Relaxed structures from a DFT study of Al on Si's site at the Si core of the basal 90° Shockley partial in SiC (P63mc)

They can include metastable forms and reference structures, such as a clean host or a free molecule. Learned potentials proposed many of the starting structures, and made any amorphous part.

The defect in the dipole's cell (AlC448Si447, net moment 1 μB), relaxed in r2SCAN:
896
Lattice="19.5304 -20.1947 -1.4829 17.7455 20.1947 1.5496 0 0 12.3107" pbc="T T T"
C 7.01 -2.979 -0.085
Si 5.332 -2.253 -0.103
C 19.1 -17.97 -0.031
Si 20.9 -17.346 -0.033
C 20.983 -15.452 -0.009
C 15.688 -15.422 -0.01
Si 17.463 -14.8 -0.006
Si 22.776 -14.828 -0.004
C 17.5 -12.907 0.014
C 22.814 -12.923 0.022
Si 15.738 -12.273 0.016
Si 21.042 -12.287 0.021
Si 26.389 -12.317 0.045
C 10.43 -10.412 0.024
C 15.737 -10.394 0.033
C 21.052 -10.393 0.039
Si 13.964 -9.775 0.034
Si 19.272 -9.76 0.04
Si 24.619 -9.751 0.048
C 8.648 -7.95 0.005
Si 10.42 -7.355 0.037
C 31.807 -5.314 0.031
Si 6.934 -4.852 -0.033
Si 28.172 -4.581 0.035
C 33.722 -2.806 -0.001
C 28.156 -2.609 0.002
Si 31.949 -2.15 -0.012
C 26.399 -10.399 0.05
C 13.941 -7.897 0.051
C 19.25 -7.864 0.059
C 24.614 -7.835 0.061
C 29.972 -7.827 0.051
Si 15.697 -7.257 0.06
Si 21.022 -7.232 0.063
Si 26.397 -7.182 0.063
C 10.412 -5.506 0.061
C 15.645 -5.373 0.083
C 20.968 -5.34 0.083
C 26.379 -5.263 0.074
Si 12.139 -4.817 0.083
Si 17.393 -4.726 0.087
Si 22.738 -4.695 0.089
C 12.084 -2.932 0.131
C 17.278 -2.834 0.11
C 22.623 -2.801 0.115
Si 15.483 -2.218 0.121
Si 20.796 -2.187 0.112
Si 26.199 -2.087 0.103
C 15.257 -0.333 0.149
C 20.58 -0.303 0.13
Si 18.774 0.323 0.124
Si 10.32 -2.407 0.156
C 25.781 -0.273 0.178
Si 13.429 0.279 0.196
Si 24.034 0.357 0.153
C 9.897 -0.573 0.452
C 8.309 -0.558 1.1
C 4.435 -2.875 1.448
Si 7.889 -2.391 1.441
C 2.929 -0.318 1.413
C 29.472 -0.175 1.365
Si 4.758 0.292 1.365
C 4.937 2.183 1.43
Si 6.778 2.767 1.438
Si 18.244 -17.332 1.51
C 23.657 -15.472 1.531
C 18.328 -15.441 1.53
Si 14.837 -14.77 1.534
Si 20.111 -14.812 1.533
Si 7.766 -7.349 1.537
C 7.779 -5.493 1.52
C 30.976 -2.745 1.538
Si 2.711 -2.214 1.452
Si 34.662 -2.184 1.53
Si 29.167 -2.065 1.52
C 34.871 -0.29 1.497
Si 36.678 0.334 1.505
Si 31.364 0.409 1.457
C 31.573 2.285 1.511
Si 33.356 2.886 1.52
Si 28.172 3.028 1.529
C 6.82 4.675 1.493
C 28.193 4.878 1.546
Si 29.954 5.461 1.544
Si 10.429 10.437 1.543
C 15.799 12.31 1.531
C 21.099 12.284 1.533
Si 17.583 12.932 1.528
Si 22.871 12.888 1.534
Si 12.239 12.975 1.53
C 17.642 14.825 1.507
C 22.907 14.764 1.511
Si 14.093 15.487 1.506
Si 19.433 15.452 1.501
C 19.551 17.35 1.471
Si 17.807 17.996 1.473
C 14.86 -12.889 1.553
C 20.151 -12.914 1.555
C 25.488 -12.947 1.576
Si 13.094 -12.266 1.554
Si 18.384 -12.282 1.557
Si 23.712 -12.297 1.567
C 13.089 -10.401 1.569
C 18.389 -10.393 1.575
C 23.725 -10.392 1.582
Si 11.314 -9.803 1.566
Si 16.614 -9.763 1.576
Si 21.942 -9.756 1.582
Si 27.291 -9.75 1.593
C 11.302 -7.942 1.577
C 16.588 -7.873 1.595
C 21.927 -7.853 1.599
C 27.295 -7.823 1.599
Si 13.054 -7.295 1.592
Si 18.352 -7.242 1.601
Si 23.706 -7.213 1.604
Si 29.077 -7.174 1.589
C 13.019 -5.422 1.618
C 18.295 -5.355 1.622
C 23.665 -5.315 1.622
C 29.087 -5.239 1.577
Si 9.542 -4.916 1.601
Si 14.752 -4.751 1.627
Si 20.055 -4.714 1.626
Si 30.914 -4.656 1.566
Si 25.445 -4.65 1.626
C 19.936 -2.821 1.648
C 10.511 2.085 1.647
C 15.941 2.202 1.647
C 21.257 2.228 1.638
C 26.456 2.442 1.61
Si 12.306 2.769 1.645
Si 17.705 2.837 1.635
Si 22.999 2.872 1.634
C 12.238 4.672 1.602
C 17.617 4.726 1.607
C 22.927 4.758 1.604
Si 8.627 5.286 1.56
Si 14.022 5.331 1.601
Si 19.383 5.364 1.602
Si 24.669 5.432 1.592
C 8.636 7.218 1.554
C 13.993 7.239 1.577
C 19.341 7.258 1.58
C 24.645 7.303 1.576
C 29.959 7.328 1.562
Si 12.205 7.863 1.568
Si 17.56 7.879 1.576
Si 22.871 7.894 1.576
Si 28.182 7.925 1.564
C 12.207 9.777 1.55
C 17.551 9.771 1.556
C 22.857 9.767 1.561
Si 15.776 10.407 1.55
Si 21.089 10.397 1.554
Si 26.398 10.382 1.565
C 9.557 -3.086 1.666
C 14.652 -2.858 1.658
C 25.354 -2.752 1.661
Si 12.868 -2.259 1.679
Si 18.128 -2.201 1.65
Si 23.494 -2.159 1.659
C 17.923 -0.316 1.664
C 23.236 -0.28 1.706
Si 16.109 0.309 1.678
Si 21.43 0.337 1.673
C 12.578 -0.377 1.762
Al 26.554 0.526 1.768
Si 10.706 0.186 1.891
Si 7.492 0.207 2.747
C 5.618 -0.36 2.876
C 19.102 -17.97 3.046
Si 20.901 -17.346 3.044
Si 6.934 -4.852 3.044
C 7.01 -2.978 2.993
Si 5.332 -2.253 2.974
C 32.218 -0.258 2.989
Si 2.071 0.321 2.961
Si 34.028 0.352 3.028
Si 28.904 0.58 2.978
C 7.685 2.105 2.967
C 2.239 2.212 2.983
Si 4.055 2.825 2.977
Si 5.93 5.331 3.034
C 14.972 14.843 3.047
C 20.288 14.808 3.045
Si 22.069 15.422 3.041
Si 16.775 15.466 3.042
C 16.889 17.364 3.017
C 20.984 -15.452 3.068
C 15.693 -15.421 3.069
Si 17.465 -14.799 3.073
Si 22.776 -14.828 3.074
C 17.501 -12.906 3.093
C 22.815 -12.923 3.1
Si 15.738 -12.272 3.095
Si 21.042 -12.287 3.098
Si 26.389 -12.317 3.122
C 10.429 -10.412 3.102
C 15.737 -10.394 3.112
C 21.052 -10.392 3.117
C 26.399 -10.399 3.128
Si 13.964 -9.775 3.112
Si 19.272 -9.76 3.118
Si 24.619 -9.751 3.125
C 8.648 -7.949 3.082
C 13.941 -7.897 3.129
C 19.25 -7.864 3.136
C 24.615 -7.835 3.139
C 29.972 -7.827 3.129
Si 10.42 -7.354 3.115
Si 15.697 -7.257 3.137
Si 21.022 -7.232 3.141
Si 26.398 -7.183 3.141
C 10.412 -5.506 3.139
C 31.809 -5.315 3.105
Si 28.178 -4.586 3.12
C 33.728 -2.808 3.074
C 28.17 -2.618 3.097
Si 31.957 -2.149 3.063
C 34.202 2.241 3.055
C 29.016 2.416 3.069
Si 9.546 2.692 3.138
Si 30.777 2.961 3.064
C 9.529 4.626 3.117
C 14.937 4.71 3.146
C 20.28 4.737 3.145
C 25.552 4.835 3.134
C 30.817 4.828 3.081
Si 11.322 5.296 3.131
Si 16.712 5.353 3.141
Si 22.036 5.38 3.139
Si 27.305 5.471 3.093
C 11.311 7.219 3.109
C 16.672 7.252 3.118
C 21.998 7.267 3.118
C 27.298 7.331 3.102
Si 9.531 7.864 3.094
Si 14.886 7.872 3.113
Si 20.222 7.883 3.115
Si 25.521 7.914 3.111
C 9.537 9.787 3.082
C 14.882 9.772 3.092
C 20.208 9.767 3.097
C 25.512 9.775 3.105
Si 13.105 10.416 3.086
Si 18.439 10.403 3.091
Si 23.738 10.387 3.097
C 13.125 12.329 3.07
C 18.457 12.3 3.07
C 23.739 12.26 3.078
Si 14.918 12.945 3.066
Si 20.234 12.918 3.068
C 15.645 -5.374 3.161
C 20.968 -5.34 3.161
C 26.383 -5.263 3.155
Si 12.139 -4.817 3.161
Si 17.393 -4.727 3.165
Si 22.738 -4.695 3.167
C 12.083 -2.932 3.208
C 17.278 -2.835 3.187
C 22.624 -2.802 3.193
Si 10.32 -2.406 3.233
Si 15.482 -2.218 3.199
Si 20.797 -2.189 3.189
Si 26.233 -2.091 3.211
C 15.257 -0.333 3.226
C 20.584 -0.305 3.206
Si 18.776 0.322 3.2
C 13.247 2.171 3.197
C 18.611 2.215 3.177
C 23.887 2.257 3.177
Si 15.022 2.818 3.18
Si 20.364 2.85 3.171
Si 25.594 2.968 3.155
Si 13.429 0.279 3.273
Si 24.09 0.366 3.253
C 25.904 -0.26 3.401
C 9.897 -0.573 3.529
C 8.308 -0.558 4.178
Si 4.758 0.292 4.443
C 4.435 -2.875 4.525
Si 7.889 -2.391 4.519
Si 2.711 -2.214 4.529
C 2.928 -0.318 4.491
C 29.676 -0.206 4.46
Si 31.444 0.39 4.543
C 4.937 2.183 4.507
Si 6.778 2.767 4.515
C 19.551 17.35 4.548
Si 17.807 17.996 4.55
C 18.003 19.892 4.524
Si 18.248 -17.331 4.59
C 23.657 -15.472 4.609
C 18.33 -15.44 4.608
Si 14.836 -14.772 4.611
Si 20.112 -14.812 4.611
C 14.859 -12.89 4.63
C 20.152 -12.913 4.633
Si 13.093 -12.267 4.632
Si 18.384 -12.282 4.635
Si 23.713 -12.297 4.644
C 13.089 -10.402 4.647
Si 11.314 -9.803 4.644
Si 7.766 -7.349 4.615
C 7.779 -5.493 4.598
Si 30.925 -4.665 4.645
C 31.003 -2.764 4.618
Si 34.666 -2.185 4.607
Si 29.215 -2.064 4.598
C 34.873 -0.29 4.572
Si 36.68 0.334 4.581
C 31.594 2.28 4.592
Si 33.366 2.887 4.6
Si 28.166 3.035 4.625
C 6.82 4.675 4.571
C 28.182 4.879 4.627
Si 8.627 5.286 4.638
Si 29.951 5.459 4.625
C 8.637 7.218 4.632
C 29.956 7.326 4.64
Si 12.205 7.863 4.646
Si 28.181 7.926 4.642
C 12.207 9.777 4.628
C 17.551 9.771 4.633
C 22.857 9.767 4.638
Si 10.429 10.436 4.621
Si 15.776 10.407 4.628
Si 21.089 10.397 4.632
Si 26.397 10.383 4.642
C 15.799 12.31 4.608
C 21.099 12.284 4.611
Si 17.583 12.932 4.605
Si 22.871 12.888 4.612
Si 12.24 12.974 4.606
C 17.642 14.825 4.584
C 22.907 14.764 4.588
Si 14.095 15.486 4.583
Si 19.433 15.452 4.579
C 25.488 -12.947 4.654
C 18.389 -10.393 4.653
C 23.725 -10.392 4.66
Si 16.614 -9.763 4.654
Si 21.942 -9.756 4.66
Si 27.291 -9.75 4.671
C 11.302 -7.942 4.654
C 16.588 -7.874 4.673
C 21.927 -7.854 4.677
C 27.296 -7.823 4.677
Si 13.054 -7.295 4.67
Si 18.352 -7.242 4.678
Si 23.706 -7.214 4.681
Si 29.079 -7.176 4.668
C 13.019 -5.422 4.696
C 18.295 -5.355 4.699
C 23.664 -5.317 4.7
C 29.094 -5.242 4.658
Si 9.541 -4.916 4.679
Si 14.752 -4.751 4.704
Si 20.054 -4.714 4.704
Si 25.444 -4.656 4.707
C 9.557 -3.086 4.743
C 14.652 -2.858 4.736
C 19.935 -2.822 4.724
C 25.354 -2.765 4.743
Si 18.127 -2.202 4.727
Si 23.496 -2.163 4.735
C 17.923 -0.316 4.739
Si 21.433 0.338 4.744
C 10.511 2.085 4.725
C 15.941 2.202 4.723
C 21.259 2.228 4.713
C 26.44 2.387 4.71
Si 12.306 2.769 4.723
Si 17.705 2.837 4.712
Si 22.999 2.874 4.71
C 12.238 4.672 4.68
C 17.617 4.726 4.684
C 22.927 4.759 4.681
Si 14.022 5.331 4.678
Si 19.382 5.364 4.679
Si 24.668 5.432 4.668
C 13.993 7.239 4.654
C 19.341 7.257 4.657
C 24.645 7.303 4.654
Si 17.56 7.879 4.653
Si 22.871 7.894 4.654
Si 12.868 -2.259 4.757
C 12.578 -0.377 4.839
C 23.243 -0.281 4.776
Si 16.109 0.309 4.755
Si 26.652 0.537 4.941
Si 10.706 0.186 4.968
Si 7.491 0.207 5.825
Si 28.843 0.552 5.928
C 5.618 -0.36 5.954
Si 2.07 0.321 6.039
C 7.685 2.105 6.045
C 19.104 -17.97 6.126
Si 20.902 -17.346 6.123
C 20.984 -15.452 6.146
C 15.691 -15.423 6.146
Si 17.464 -14.8 6.15
Si 6.934 -4.852 6.122
C 7.01 -2.978 6.071
Si 5.331 -2.253 6.052
Si 31.972 -2.153 6.144
C 32.256 -0.265 6.085
Si 34.046 0.35 6.116
C 2.24 2.212 6.061
C 34.21 2.241 6.135
C 29.017 2.401 6.136
Si 4.055 2.825 6.055
Si 30.772 2.95 6.137
Si 5.93 5.331 6.111
C 13.125 12.329 6.147
C 18.457 12.3 6.148
Si 14.919 12.944 6.143
Si 20.233 12.919 6.145
C 14.973 14.841 6.124
C 20.287 14.808 6.122
Si 22.069 15.423 6.118
Si 16.776 15.465 6.119
C 16.891 17.364 6.094
Si 22.777 -14.828 6.152
C 17.5 -12.907 6.17
C 22.815 -12.923 6.177
Si 15.738 -12.273 6.172
Si 21.042 -12.287 6.176
Si 26.389 -12.317 6.2
C 10.429 -10.412 6.18
C 15.737 -10.394 6.189
C 21.052 -10.392 6.195
C 26.399 -10.4 6.206
Si 13.964 -9.776 6.189
Si 19.273 -9.76 6.196
Si 24.619 -9.751 6.203
C 8.648 -7.949 6.16
C 13.941 -7.898 6.207
C 19.25 -7.864 6.214
C 24.615 -7.835 6.217
C 29.973 -7.828 6.208
Si 10.42 -7.354 6.193
Si 15.696 -7.257 6.215
Si 21.022 -7.232 6.219
Si 26.4 -7.183 6.22
C 10.412 -5.506 6.216
C 15.644 -5.374 6.239
C 20.968 -5.341 6.238
C 26.385 -5.264 6.233
C 31.813 -5.319 6.186
Si 12.139 -4.817 6.239
Si 17.392 -4.727 6.242
Si 22.737 -4.696 6.243
Si 28.179 -4.581 6.194
C 33.737 -2.813 6.154
C 28.173 -2.605 6.165
Si 9.545 2.692 6.216
Si 20.363 2.85 6.248
Si 25.574 2.97 6.242
C 9.529 4.626 6.195
C 14.937 4.71 6.223
C 20.279 4.737 6.222
C 25.548 4.833 6.209
C 30.816 4.822 6.157
Si 11.322 5.296 6.209
Si 16.712 5.353 6.218
Si 22.034 5.38 6.216
Si 27.301 5.473 6.173
C 11.311 7.219 6.187
C 16.672 7.252 6.195
C 21.997 7.267 6.195
C 27.296 7.332 6.18
Si 9.531 7.864 6.171
Si 14.886 7.872 6.19
Si 20.221 7.883 6.193
Si 25.52 7.916 6.189
C 9.537 9.786 6.16
C 14.882 9.772 6.17
C 20.208 9.767 6.174
C 25.511 9.776 6.182
Si 13.105 10.416 6.164
Si 18.438 10.403 6.169
Si 23.738 10.387 6.175
C 23.739 12.26 6.156
C 12.083 -2.932 6.286
C 17.277 -2.835 6.264
C 22.621 -2.802 6.268
Si 10.32 -2.406 6.311
Si 15.482 -2.218 6.276
Si 20.795 -2.188 6.264
Si 26.224 -2.078 6.279
C 15.256 -0.333 6.303
C 20.583 -0.304 6.278
Si 18.775 0.322 6.274
Si 24.061 0.367 6.334
C 13.247 2.171 6.274
C 18.61 2.215 6.253
C 23.873 2.259 6.258
Si 15.022 2.818 6.257
C 25.856 -0.22 6.439
Si 13.429 0.279 6.35
C 9.897 -0.573 6.607
C 8.308 -0.558 7.256
C 29.63 -0.196 7.49
Si 4.757 0.292 7.521
C 4.434 -2.875 7.603
Si 7.889 -2.391 7.596
Si 2.71 -2.214 7.607
C 2.927 -0.318 7.57
Si 31.417 0.387 7.602
C 4.937 2.183 7.585
Si 6.778 2.767 7.593
C 6.82 4.675 7.649
C 19.552 17.349 7.626
Si 17.808 17.995 7.628
C 18.002 19.892 7.603
Si 18.245 -17.332 7.667
C 23.657 -15.473 7.687
C 18.329 -15.441 7.685
Si 14.834 -14.774 7.687
Si 20.111 -14.812 7.689
C 14.858 -12.892 7.707
C 20.151 -12.914 7.711
C 25.488 -12.947 7.732
Si 13.092 -12.268 7.709
Si 18.384 -12.282 7.712
Si 23.712 -12.297 7.722
C 13.089 -10.402 7.724
C 18.389 -10.394 7.731
C 23.725 -10.392 7.738
Si 11.313 -9.803 7.721
Si 16.614 -9.763 7.732
Si 21.942 -9.756 7.737
Si 27.292 -9.751 7.748
C 11.302 -7.942 7.732
Si 7.766 -7.349 7.693
Si 13.054 -7.295 7.747
Si 29.079 -7.174 7.745
C 7.779 -5.493 7.676
C 29.093 -5.239 7.734
Si 30.923 -4.662 7.722
C 30.999 -2.76 7.693
Si 34.669 -2.186 7.687
Si 29.209 -2.053 7.667
C 34.883 -0.292 7.659
Si 36.684 0.333 7.664
C 31.591 2.276 7.665
Si 33.363 2.884 7.675
Si 28.167 3.026 7.689
C 28.18 4.873 7.701
Si 8.627 5.286 7.715
Si 24.665 5.433 7.746
Si 29.949 5.456 7.7
C 8.637 7.218 7.71
C 13.993 7.239 7.732
C 19.341 7.258 7.735
C 24.644 7.303 7.73
C 29.955 7.324 7.717
Si 12.205 7.863 7.724
Si 17.56 7.879 7.731
Si 22.869 7.895 7.731
Si 28.18 7.926 7.72
C 12.207 9.777 7.705
C 17.551 9.771 7.711
C 22.856 9.767 7.716
Si 10.43 10.436 7.699
Si 15.776 10.407 7.706
Si 21.089 10.397 7.71
Si 26.397 10.383 7.72
C 15.799 12.31 7.686
C 21.099 12.284 7.689
Si 17.583 12.931 7.683
Si 22.871 12.888 7.69
Si 12.241 12.972 7.685
C 17.642 14.825 7.662
C 22.907 14.764 7.666
Si 14.099 15.483 7.661
Si 19.433 15.452 7.656
C 16.588 -7.874 7.751
C 21.927 -7.853 7.755
C 27.297 -7.825 7.754
Si 18.352 -7.242 7.756
Si 23.706 -7.213 7.759
C 13.019 -5.422 7.774
C 18.294 -5.355 7.777
C 23.664 -5.314 7.776
Si 9.541 -4.916 7.757
Si 14.752 -4.75 7.782
Si 20.053 -4.714 7.781
Si 25.445 -4.651 7.779
C 9.557 -3.086 7.821
C 14.652 -2.858 7.813
C 19.934 -2.822 7.801
C 25.35 -2.752 7.811
Si 12.868 -2.259 7.835
Si 18.126 -2.201 7.804
Si 23.486 -2.16 7.811
C 17.921 -0.316 7.815
Si 16.108 0.309 7.831
Si 21.42 0.337 7.823
C 10.511 2.085 7.803
C 15.941 2.202 7.801
C 21.251 2.229 7.792
C 26.433 2.392 7.785
Si 12.306 2.769 7.801
Si 17.704 2.837 7.789
Si 22.989 2.876 7.789
C 12.238 4.672 7.758
C 17.617 4.726 7.762
C 22.923 4.761 7.759
Si 14.023 5.331 7.756
Si 19.382 5.364 7.757
C 12.578 -0.376 7.917
C 23.219 -0.282 7.853
Si 10.706 0.186 8.046
Si 26.623 0.544 8.016
Si 7.492 0.207 8.902
C 5.618 -0.36 9.031
Si 28.825 0.551 8.979
C 7.01 -2.978 9.148
Si 5.331 -2.253 9.13
Si 2.07 0.321 9.119
C 7.685 2.105 9.123
C 2.239 2.212 9.14
Si 4.055 2.825 9.133
C 19.099 -17.97 9.204
Si 20.899 -17.346 9.201
C 20.983 -15.452 9.224
C 15.69 -15.423 9.223
Si 17.463 -14.8 9.227
Si 22.776 -14.828 9.23
C 17.5 -12.907 9.247
Si 15.737 -12.273 9.249
C 8.648 -7.949 9.238
Si 6.934 -4.852 9.2
C 33.733 -2.812 9.231
C 28.166 -2.605 9.238
Si 31.964 -2.151 9.22
C 32.234 -0.263 9.155
Si 34.032 0.35 9.19
C 34.206 2.24 9.212
C 29.01 2.397 9.205
Si 30.767 2.947 9.208
C 30.813 4.819 9.233
Si 5.93 5.331 9.189
Si 27.3 5.471 9.248
Si 9.531 7.863 9.249
C 9.537 9.786 9.238
C 14.883 9.772 9.248
Si 13.105 10.415 9.242
Si 18.438 10.404 9.246
C 13.126 12.328 9.226
C 18.456 12.3 9.226
C 23.739 12.261 9.234
Si 14.919 12.944 9.222
Si 20.233 12.919 9.223
C 14.975 14.84 9.204
C 20.287 14.808 9.2
Si 22.069 15.423 9.196
Si 16.777 15.465 9.198
C 16.894 17.363 9.174
C 22.814 -12.923 9.255
Si 21.042 -12.287 9.254
Si 26.389 -12.317 9.278
C 10.429 -10.412 9.257
C 15.737 -10.394 9.266
C 21.052 -10.393 9.272
C 26.399 -10.4 9.284
Si 13.964 -9.776 9.266
Si 19.272 -9.76 9.273
Si 24.619 -9.751 9.28
C 13.941 -7.898 9.284
C 19.249 -7.864 9.292
C 24.615 -7.835 9.294
C 29.973 -7.827 9.285
Si 10.42 -7.355 9.27
Si 15.696 -7.257 9.293
Si 21.021 -7.232 9.296
Si 26.399 -7.184 9.295
C 10.412 -5.506 9.294
C 15.645 -5.373 9.316
C 20.966 -5.341 9.315
C 26.383 -5.265 9.306
C 31.811 -5.318 9.264
Si 12.139 -4.817 9.316
Si 17.393 -4.726 9.32
Si 22.736 -4.696 9.32
Si 28.176 -4.58 9.27
C 17.278 -2.834 9.343
C 22.616 -2.804 9.344
Si 20.791 -2.188 9.342
C 18.607 2.215 9.332
C 23.867 2.26 9.333
Si 9.546 2.692 9.293
Si 15.022 2.818 9.335
Si 20.359 2.851 9.327
Si 25.568 2.974 9.319
C 9.529 4.626 9.273
C 14.938 4.71 9.301
C 20.277 4.737 9.3
C 25.546 4.836 9.285
Si 11.322 5.296 9.287
Si 16.712 5.353 9.296
Si 22.032 5.381 9.294
C 11.312 7.219 9.265
C 16.673 7.252 9.273
C 21.997 7.268 9.273
C 27.295 7.331 9.257
Si 14.886 7.872 9.268
Si 20.221 7.883 9.271
Si 25.52 7.916 9.266
C 20.207 9.768 9.252
C 25.511 9.776 9.259
Si 23.737 10.387 9.252
C 12.084 -2.932 9.364
Si 10.32 -2.406 9.389
Si 15.483 -2.218 9.354
Si 26.217 -2.08 9.352
C 15.257 -0.333 9.381
C 20.57 -0.304 9.355
Si 13.429 0.279 9.428
Si 18.769 0.323 9.352
Si 24.04 0.367 9.405
C 13.247 2.171 9.352
C 25.834 -0.223 9.494
C 9.897 -0.573 9.685
C 8.309 -0.558 10.333
C 2.929 -0.318 10.647
C 29.61 -0.197 10.561
Si 4.758 0.292 10.599
Si 18.241 -17.333 10.745
C 4.435 -2.875 10.681
Si 7.889 -2.391 10.674
Si 2.711 -2.214 10.685
Si 29.198 -2.056 10.743
C 34.863 -0.29 10.74
Si 36.675 0.334 10.743
Si 31.397 0.389 10.674
C 4.938 2.183 10.663
C 31.585 2.277 10.74
Si 6.778 2.767 10.671
C 6.82 4.675 10.726
C 17.642 14.825 10.741
C 22.907 14.764 10.744
Si 14.097 15.485 10.739
Si 19.433 15.452 10.735
C 19.551 17.35 10.704
Si 17.807 17.996 10.707
C 18.001 19.892 10.686
C 23.657 -15.473 10.764
C 18.327 -15.441 10.763
Si 14.834 -14.773 10.764
Si 20.11 -14.813 10.766
C 14.859 -12.891 10.784
C 20.151 -12.914 10.788
C 25.488 -12.947 10.809
Si 13.093 -12.267 10.786
Si 18.383 -12.282 10.79
Si 23.712 -12.297 10.8
C 13.089 -10.402 10.801
C 18.388 -10.394 10.808
C 23.725 -10.392 10.815
Si 11.314 -9.803 10.799
Si 16.614 -9.763 10.809
Si 21.941 -9.757 10.815
Si 27.291 -9.75 10.826
C 11.302 -7.942 10.809
C 16.588 -7.874 10.828
C 21.926 -7.854 10.832
C 27.295 -7.823 10.832
Si 7.766 -7.349 10.77
Si 13.054 -7.295 10.825
Si 18.352 -7.242 10.834
Si 23.704 -7.214 10.836
Si 29.078 -7.174 10.822
C 7.779 -5.493 10.753
C 29.09 -5.239 10.81
Si 9.542 -4.916 10.834
Si 30.919 -4.661 10.799
C 30.991 -2.76 10.769
Si 34.661 -2.185 10.766
Si 33.359 2.884 10.751
Si 28.162 3.027 10.759
C 12.239 4.672 10.835
C 17.617 4.726 10.84
C 22.923 4.762 10.836
C 28.179 4.874 10.776
Si 8.627 5.286 10.793
Si 14.023 5.331 10.834
Si 19.382 5.364 10.836
Si 24.664 5.437 10.823
Si 29.948 5.456 10.775
C 8.636 7.218 10.787
C 13.993 7.239 10.81
C 19.341 7.258 10.813
C 24.643 7.306 10.807
C 29.955 7.324 10.794
Si 12.205 7.863 10.802
Si 17.56 7.879 10.809
Si 22.869 7.896 10.809
Si 28.18 7.925 10.797
C 12.207 9.777 10.783
C 17.551 9.771 10.789
C 22.856 9.768 10.794
Si 10.43 10.436 10.776
Si 15.776 10.407 10.784
Si 21.089 10.397 10.788
Si 26.397 10.382 10.798
C 15.799 12.31 10.765
C 21.099 12.284 10.766
Si 17.583 12.932 10.761
Si 22.871 12.888 10.767
Si 12.241 12.973 10.763
C 13.019 -5.422 10.851
C 18.295 -5.354 10.855
C 23.661 -5.318 10.853
Si 14.752 -4.75 10.86
Si 20.054 -4.714 10.859
Si 25.44 -4.658 10.851
C 9.557 -3.086 10.899
C 14.652 -2.858 10.891
C 19.935 -2.821 10.881
C 25.342 -2.769 10.875
Si 12.868 -2.259 10.912
Si 18.127 -2.201 10.883
Si 23.482 -2.161 10.885
C 17.923 -0.315 10.896
C 23.196 -0.283 10.921
Si 16.109 0.309 10.911
Si 21.41 0.337 10.897
C 10.511 2.085 10.88
C 15.941 2.202 10.879
C 21.25 2.229 10.87
C 26.427 2.393 10.855
Si 12.306 2.769 10.878
Si 17.704 2.837 10.868
Si 22.99 2.876 10.869
C 12.579 -0.377 10.994
Si 10.706 0.186 11.124
Si 26.592 0.541 11.072
Si 7.492 0.207 11.98
Si 28.791 0.567 12.033
C 5.619 -0.36 12.109
C 32.191 -0.258 12.244
Si 2.07 0.321 12.195
C 7.685 2.105 12.2
C 2.239 2.212 12.217
Si 4.055 2.825 12.21
Si 34.014 0.353 12.274
C 34.197 2.241 12.291
C 29.01 2.402 12.276
Si 30.764 2.952 12.28
C 30.814 4.822 12.309
Si 5.93 5.331 12.267
Si 27.303 5.47 12.328
C 11.311 7.219 12.342
C 27.298 7.331 12.335
Si 9.531 7.864 12.327
Si 14.886 7.872 12.346
Si 20.222 7.883 12.349
Si 25.521 7.914 12.344
C 9.537 9.786 12.315
C 14.882 9.772 12.326
C 20.208 9.767 12.33
C 25.512 9.775 12.338
Si 13.105 10.416 12.32
Si 18.438 10.403 12.324
Si 23.738 10.387 12.33
C 13.125 12.329 12.305
C 18.457 12.3 12.303
C 23.739 12.26 12.311
Si 14.918 12.945 12.3
Si 20.233 12.919 12.301
C 14.972 14.843 12.282
C 20.288 14.808 12.278
Si 22.069 15.422 12.274
Si 16.775 15.466 12.276
C 16.889 17.365 12.252
C 13.247 2.171 12.43
C 18.609 2.215 12.411
C 23.874 2.257 12.409
Si 9.546 2.692 12.371
Si 15.022 2.818 12.413
Si 20.362 2.85 12.406
Si 25.579 2.981 12.396
C 9.529 4.626 12.35
C 14.938 4.71 12.379
C 20.279 4.737 12.379
C 25.546 4.843 12.358
Si 11.322 5.296 12.364
Si 16.712 5.353 12.374
Si 22.035 5.38 12.373
C 16.672 7.252 12.351
C 21.998 7.267 12.352
C 18.002 19.892 13.76
